Simulation summary

When MoCl5 adsorbed on a full inhibitor layer of (dimethylamino)dimethyl(3,3,3-trifluoropropyl)silane (bound by SiMe2(C2H4CF3)(NMe2) → SiC6H13NF3* + CH3*; 1.3 per nm²), less one molecule per cell, on bare W(110) (1.48 nm² cell) is calculated with transition-state theory on r²SCAN+rVV10 (remark: not checked against measurements; with estimated vibrations), the Arrhenius activation energy of molecular desorption at 400 °C is 6.33 eV, the log10 of the prefactor of molecular desorption in s⁻¹ at 400 °C is 18.7, the log10[k_des,mol (s⁻¹)] at 250 °C is -42.3, the log10[k_des,mol (s⁻¹)] at 400 °C is -28.7 and the log10[k_des,mol (s⁻¹)] at 550 °C is -20.1.

We ran transition-state theory on ωB97M-V//r²SCAN+rVV10 on tetrakis(ethylmethylamido)hafnium adsorbed on amorphous HfO2 with 6.7 OH/nm² (1.19 nm² of surface per supercell) (remark: not checked against measurements; crowded by its periodic images; includes a rearrangement of the surface; one patch of a glass that a learned potential made) and found that its Arrhenius activation energy of molecular desorption at 250 °C is 2.25 eV, its log10[k_des,mol (s⁻¹)] at 150 °C is -3.5, its log10[k_des,mol (s⁻¹)] at 250 °C is 1.6, its log10[k_des,mol (s⁻¹)] at 350 °C is 5.1 and its log10[k_des,mol (s⁻¹)] at 450 °C is 7.6.